Simulation summary

HSE06 run on rubidium silver gold selenide (RbAgAu₂Se₂) (C2/m) finished: calculated band-gap energy = 2.32 eV